monoclinic Bi2PdHfO6 (P21/c) / r²SCAN+rVV10 / crystallographic density Dx 9.49 g/cm^3 / signed distance to the hull of all other phases (positive above) 14 meV atom⁻¹ / cohesive energy of the solid 5.28 eV atom⁻¹
PtTiTe2 (P3m1) / r²SCAN+rVV10 / crystallographic density Dx 7.95 g/cm^3 / cohesive energy of the solid 4.77 eV atom⁻¹
tetragonal SrCuIn5 (I4mm) / r2SCAN / crystallographic density Dx 6.72 g/cm^3 / signed distance to the hull of all other phases (positive above) 14 meV atom⁻¹ / cohesive energy of the solid 2.82 eV atom⁻¹ / Fermi-level density of states 0.26 per eV per atom
cubic Li3PO4 (lithium phosphate) (P-43n) / r2SCAN / crystallographic density Dx 2.54 g/cm^3 / signed distance to the hull of all other phases (positive above) 116 meV atom⁻¹ / cohesive energy of the solid 4.91 eV atom⁻¹ [lab value: Li3PO4 (lithiophosphate, Pmn21): density = 2.479 g/cm³ (X-ray density from cell)]
tetragonal Mg2VO3 (I4/mmm) / r²SCAN+U / crystallographic density Dx 4.25 g/cm^3 / signed distance to the hull of all other phases (positive above) 14 meV atom⁻¹
monoclinic Bi4O5S (P21) / r²SCAN+rVV10 / crystallographic density Dx 8.83 g/cm^3 / signed distance to the hull of all other phases (positive above) 82 meV atom⁻¹ / cohesive energy of the solid 3.90 eV atom⁻¹
tetragonal TmMnC (P42/mmc) / r2SCAN / crystallographic density Dx 8.29 g/cm^3 / signed distance to the hull of all other phases (positive above) -3 meV atom⁻¹ / Fermi-level density of states 0.25 per eV per atom
tetragonal CoTi2N2 (P4/nmm) / r2SCAN / crystallographic density Dx 6.10 g/cm^3 / signed distance to the hull of all other phases (positive above) 62 meV atom⁻¹ / cohesive energy of the solid 6.23 eV atom⁻¹ / Fermi-level density of states 0.36 per eV per atom